With r2SCAN on HSE06 geometries, we obtain for Fe_Ti in anatase (titanium dioxide) (charge 0, spin 2, about D2d symmetry, nucleus: Ti with 6 O at 1.88 to 2.01 Å, 3.04 Å from the atom with the most spin, mean of 4 alike) (remark: not checked against measurements) a ⁴⁷Ti quadrupolar coupling constant of 4.16 MHz.